First-principles data

According to GGA-PBEsol, BaCaCoNaN (Imma, No. 74) (remark: doubtful: the cell and its end members may not have kept one structure) has an excess enthalpy over a mechanical mixture of P4/mmm Ba2CoNaN and P4/mmm Ca2CoNaN of 45.73 meV atom⁻¹.